According to r²SCAN, tetragonal RuPt3 (space group #123) has a G of 109 GPa and a modulus of elasticity in tension of 289 GPa.